First-principles data

hybrid DFT (HSE06) gives AlGaSe<sub>3</sub> (space group Cmc2<sub>1</sub>) a computed band gap E<sub>g</sub> of 2.62 eV.
DFT (r2SCAN) gives rhombohedral Y2Fe17N3 (space group R-3m) a slope of ln(magnetic moment) vs. ln(volume) of 0.65 and a bulk modulus of 152 GPa.